Compound & Symmetry & Case & Functional & Remark & Photon energy of vertical emission on electron capture at charge +5, if radiative [eV] & Vertical photoionisation energy for hole release from charge state +5 [eV] \\
\hline
polar orthorhombic hafnia & No. 29 & N-for-O substitution, at the O site with 4 Hf neighbors (average distance 2.18 Å), spin moment 0 μB in the +5 charge state and 1 μB in the +4 charge state, with the +5 charge state in a metastable structure & DD-r2SCAN & it has rearranged away from the named sites; a lower electronic state was found; one charge is never the lowest (negative U); an unsure charge correction; a lower structure may be missing; such values missed their lab check & 4.96 & 1.92 \\